Computed values

splitting of chemisorbed MoOBr4 into adsorbed MoBr4 and an oxygen adatom on Si-terminated Mo3Si(110) by harmonic transition-state theory on RPBE//rev-vdW-DF2 => log10(kf/s⁻¹) at 200 °C 7.9, log10(kf/s⁻¹) at 300 °C 8.8, log10(kf/s⁻¹) at 400 °C 9.4, log₁₀(k_−1/s⁻¹), reverse step, per site with θ = 1 for each reacting adsorbate, T = 300 °C 6.9, reactive sticking coefficient at 300 °C (log10) 0.0
a free-standing (001) film of 6 cation layers cut from polar orthorhombic (Pca21) HfO2, polar axis c, 1×2 cell, with 2 × (OH⁻ added on the positive face and H⁺ added on the negative face), doped with 1 Mg for Hf and 1 O vacancy per 52 Å² cell, dopants in the outermost cation layer at the polarization's positive face by LDA on r2SCAN+rVV10 geometries (remark: not checked against measurements; sensitive to the arrangement of H) => vacuum-level step change ΔΔE_vac (doped minus undoped, positive minus negative side of the polarisation) -0.28 eV
amorphous In-Ga-Zn oxide (In:Ga:Zn = 2:1:2), Zn atom (neighbours O at 1.93, 1.96, 2.03 and 2.06 Å; nearest metal Zn at 2.97 Å; 2.26 Å from the defect) at an O vacancy (charge +2; the missing O was bonded to 1 In, 1 Ga and 1 Zn; nearest metals Zn at 2.3 Å, Ga at 2.7 Å, In at 3.0 Å, In at 3.1 Å and Ga at 3.4 Å) by r2SCAN meta-GGA (remark: not checked against measurements; a learned potential made the glass; without the cell's charged background, about 0.2 eV higher per unit of positive charge; with the core hole its sign may differ) => initial-state Zn 1s core-level binding energy shift relative to the Zn average in the defect-free film 0.27 eV, Zn 1s BE shift (initial state only, same atom, defective minus pristine) 0.52 eV
β-Si3N4(0001) with 6.0 Si-H and 6.0 NH per nm² by r2SCAN ΔSCF on r2SCAN+rVV10 geometries (remark: its lab check passed, but had no case like this) => interior Si 2p3/2 BE (depth ≈ 3 Å, vs. E_vac, one-point calibration to experiment) 105.62 eV, interior N 1s BE (depth ≈ 3 Å, vs. E_vac, one-point calibration to experiment) 401.48 eV